## α-cristobalite SiO2(101) with 2.4 OSiMe3 and 2.4 OH per nm², band of the symmetric Si-C stretch of CH3 bonded to Si (mixed with the motion of the slab's own bonds; 4 modes per cell), 1.6 nm² cell
GGA-PBEsol results
remark: one of several forms of this termination
mean length of the bonds involved in the stretch: 1.865 Å

## amorphous InGaZnO4, O atom (bonded to 2 In and 2 Ga; 3.79 Å from the defect) at interstitial H (charge -1; as a hydroxyl; nearest metals Ga at 2.4 Å, Zn at 2.7 Å, In at 2.7 Å, Ga at 2.9 Å and Ga at 3.0 Å)
r²SCAN results
remark: such values missed their lab check; a learned potential made the glass; metals trap two of the electrons, and in HSE06 such forms are almost never as stable as charge +1; includes a lasting rearrangement of the glass
¹⁷O quadrupole coupling constant (C_Q): 2.84 MHz
electric-field-gradient (EFG) asymmetry η: 0.58